DFT results

DFT-PBEsol run on ScCa2SbO6 (space group No. 87) finished: ρ_calc = 4.639 g/cm³, avg. NN distance rNN = 2.079 Å, unit cell dimension a = 5.533 Å, unit-cell edge length c = 8.019 Å, mean distance between the antimony site and the 6 closest atoms = 1.979 Å
DFT-PBE run on cubic strontium fluoride, +1% (001) biaxial strain finished: ρ_calc = 4.117 g/cm³, avg. NN distance rNN = 2.544 Å, shortest F–neighbor distance in the first coordination shell = 2.544 Å, largest F–ligand distance in the first coordination shell = 2.544 Å, strain perpendicular to the (001) plane = -0.659 % [lab value: unstrained SrF2 (Fm-3m): density 4.24 g/cm³ (theoretical full density)]
DFT-PBE run on Al2GaBSb4 (space group No. 6) finished: ρ_calc = 4.789 g/cm³, avg. NN distance rNN = 2.503 Å, unit cell dimension a = 6.966 Å, lattice constant b = 4.194 Å, unit-cell edge length c = 7.377 Å, β angle of the conventional unit cell = 90.11 °
DFT-PBEsol run on rock-salt scandium monosulfide (space group No. 225), +0.75% (110) biaxial strain finished: ρ_calc = 3.707 g/cm³, avg. NN distance rNN = 2.578 Å, shortest S–neighbor distance in the first coordination shell = 2.578 Å, largest S–ligand distance in the first coordination shell = 2.596 Å, strain perpendicular to the (110) plane = -0.613 % [lab value: unstrained ScS (Fm-3m): density 3.59 g/cm³ (pycnometry)]